DFT results

near-interface Ga dangling bond backed by three N, SiO$_2$ on the polar faces of GaN, 0.7 Å into the GaN from interface 1, the Ga face, (0001), of GaN against SiO2, total charge 0, reaction: among the atoms of Ga-H + HF, a step that breaks Ga-H and F-H and forms Ga-F, Ga-H and H-H / r2SCAN+rVV10 (remark: one path at one site in one model; a more direct path may be much lower; an end point may not be fully relaxed; r2SCAN's zero-point terms may not suit the hybrids; not checked against measurements) / transition-state energy relative to the isolated neutral passivated site and gas-phase HF: -0.77 eV